According to HSE06 at r2SCAN's lattice, a substitutional magnesium dopant (Mg_{Si}) in c-Si (charge 0, C3v but nearly Td symmetry) has an average distance between the defect Mg and its 4 neighbouring Si atoms in a supercell of 64 lattice sites sampled at a single k-point of 2.567 Å.